First-principles data

## α-cristobalite SiO2(101) with 4.9 single silanols per nm², band of the bend of CH bonded to two C and Hf (the 5th highest in wavenumber of 6 such; 4 modes per cell) at the reacting site before the step O-Hf(C5H5)2Cl* + H2O → O-Hf(C5H5)2(OH)* + HCl (earlier: HfCp2Cl2 binds at O-H and loses Cl as HCl), 1.6 nm² cell
DFT-PBEsol results
remark: such values missed their lab check in r2SCAN+rVV10
intensity-weighted mean harmonic frequency: 896 cm⁻¹